DFT results

WC gives MgCuPdZn (space group No. 216) a density of states within about 0.2 eV of the Fermi level of 0.324 states/eV per atom and a mean Fermi velocity of 10.60 10⁵ m/s. r2SCAN+rVV10 gives TaTiGe (space group No. 189) (remark: doubtful: the average over energy may be far from the value at the Fermi level itself, and can even change the other way) a density of states within about 0.2 eV of the Fermi level of 0.700 states/eV per atom.